First-principles data

At the DFT-r2SCAN level, a BaCa₆O(PO₄)₄(01-12) slab (space group R-3m, #166) shows an E_surf of 0.92 J/m².